Compound, Case, Theory, Remark, Result
the reaction HI* + O* → OH* + I* on Ru(0001), -, rev-vdW-DF2, -, length of the breaking I-H bond in the transition state 1.71 angstrom; length of the forming H-O bond in the transition state 1.71 angstrom; magnitude of the imaginary frequency at the transition state in the rigid-slab approximation 244 cm^-1; Bader charge on the adsorbate in the transition state (net) -0.74 e; zero-point energy correction to the forward activation energy -0.02 eV
"HI_ad → H_ad + I_ad on MoSi2(112) (tetragonal, Si termination, preadsorbed O at 14.5 nm⁻²)", periodic surface cell of 1.24 square nanometres, rev-vdW-DF2, the layer has a lower arrangement that the search missed; the surface itself rearranges; may include a further rebuilding of the surface, length of the breaking I-H bond in the transition state 1.71 angstrom; magnitude of the imaginary frequency at the transition state in the rigid-slab approximation 287 cm^-1; Bader charge on the adsorbate in the transition state (net) 0.07 e; zero-point energy correction to the forward activation energy -0.06 eV